formula	system	theory	remark	reaction energy for separately adsorbed reactants and products [eV]
reaction NH2* + O* → NH* + OH* on the Ir(100) surface	-	optB88-vdW//rev-vdW-DF2	not checked against measurements	0.20
decomposition of surface-bound H2O to surface-bound OH and H on Ru(0001) with 9.8 coadsorbed CO per nm²	A = 1.02 nm²	r²SCAN+rVV10//rev-vdW-DF2	not checked against measurements	-0.04
loss of one H atom from adsorbed CH3CH2I to the Rh(111) surface, leaving CH2CH2I* and H*, at a chlorine precoverage of 6.0 atoms per nm²	A = 1.01 nm²	r²SCAN+rVV10//rev-vdW-DF2	not checked against measurements; the slab's lower magnetic state isn't used	0.56